Computed values

At the GFN1-xTB (tight binding) level, ordered In<sub>0.5</sub>Al<sub>0.5</sub>P (P3m1, no. 156) shows a highest zone-centre vibration of the computed cell of 371.8 cm⁻¹.
At the r2SCAN level, ZnCdTe2 (P-4m2) shows a highest zone-centre vibration of the computed cell of 168.9 cm⁻¹ and an energy of mixing from CdTe and ZnTe in the F-43m structure of 13.07 meV/atom.
According to PBEsol, ordered Sn<sub>0.75</sub>Si<sub>0.25</sub> (P-4m2, no. 115) has a highest zone-centre vibration of the computed cell of 319.4 cm⁻¹ and an energy of mixing from Si and Sn in the Fd-3m structure of 101.6 meV/atom.
At the PET-OMat-S (machine-learned potential) level, germanium shows a highest zone-centre vibration of the computed cell of 277.2 cm⁻¹.
According to MACE-MPA-0 (machine-learned potential), SnGeCSiO8 (Imm2) has a highest zone-centre vibration of the computed cell of 2472 cm⁻¹.
According to PBEsol, Al3InAs4 (P-43m) has a highest zone-centre vibration of the computed cell of 360.0 cm⁻¹.
According to r2SCAN, ordered Na<sub>0.25</sub>Li<sub>0.75</sub>H<sub>2</sub>OCl (C2/m, no. 12) has a highest zone-centre vibration of the computed cell of 3535 cm⁻¹ and an energy of mixing from LiH2OCl and NaH2OCl in the Cmcm structure of 2.242 meV/atom.
At the MACE-MPA-0 (machine-learned potential) level, Br<sub>3</sub>Cl<sub>3</sub>Rb<sub>2</sub>Te (Fmm2, no. 42) shows a highest zone-centre vibration of the computed cell of 249.1 cm⁻¹.
At the PET-MAD-S 1.6+D3(BJ) (machine-learned potential) level, AsS<sub>3</sub>Sb (Pmn2<sub>1</sub>, no. 31) shows a highest zone-centre vibration of the computed cell of 367.7 cm⁻¹.
At the LDA level, ordered Si<sub>0.5</sub>Sn<sub>0.5</sub> (P-6m2, no. 187) shows a highest zone-centre vibration of the computed cell of 448.6 cm⁻¹.
At the PBE+D3(BJ) level, Al<sub>4</sub>As<sub>3</sub>B<sub>4</sub>N<sub>4</sub>P (P-6m2, no. 187) shows a highest zone-centre vibration of the computed cell of 1004 cm⁻¹ and an energy of mixing from AlBNAs and AlBNP in the P-6m2 structure of -3.383 meV/atom.
According to SevenNet-l3i5+D3(BJ) (machine-learned potential), ordered Ba<sub>0.25</sub>Ca<sub>0.75</sub>ZrO<sub>3</sub> (P-42m, no. 111) has a highest zone-centre vibration of the computed cell of 811.0 cm⁻¹.
According to CHGNet 0.3.0 (machine-learned potential), ordered Al<sub>0.25</sub>In<sub>0.5</sub>Ga<sub>0.25</sub>P (P-42m, no. 111) has a highest zone-centre vibration of the computed cell of 273.4 cm⁻¹ and an energy of mixing from In3GaP4 and Al3GaP4 in the P-43m structure of -11.01 meV/atom.
At the LDA level, ordered Sn<sub>0.25</sub>Ge<sub>0.75</sub>Se (Pm-3m, no. 221) shows a highest zone-centre vibration of the computed cell of 148.0 cm⁻¹.
At the LDA level, In4AsSb3 (Amm2) shows a highest zone-centre vibration of the computed cell of 201.7 cm⁻¹.
At the PBEsol level, GeLi<sub>2</sub>O<sub>6</sub>Te (R3, no. 146) shows a highest zone-centre vibration of the computed cell of 675.5 cm⁻¹.